DFT results

LaPd6Te2 (space group Cm)
functional: r2SCAN
lattice constant a: 5.899 Å
lattice constant b: 5.899 Å
lattice constant c: 10.96 Å